The full 60° dislocation in cubic gallium phosphide (F$\bar{4}$3m) (Burgers vector 1/2⟨110⟩, line along ⟨110⟩, glide plane (111), core structure: glide set, with a 5/7 ring and a single period, dipole array with cores 19 Å apart) was studied in dielectric-dependent r2SCAN hybrid on r2SCAN geometries (remark: not checked against measurements), where its E$_{core}$ + E$_{el}$ per unit length, mean of Ga and P cores equals 1.127 eV/Å.
The perfect screw dislocation in BAs (F-43m) (Burgers vector 1/2⟨110⟩, line along ⟨110⟩, core structure: shuffle set, in the middle of a six-membered ring, dipole array with cores 17 Å apart) was studied in HSE06 on r2SCAN geometries (remark: not checked against measurements), where its total dislocation energy per unit length, core plus elastic equals 1.773 eV/Å.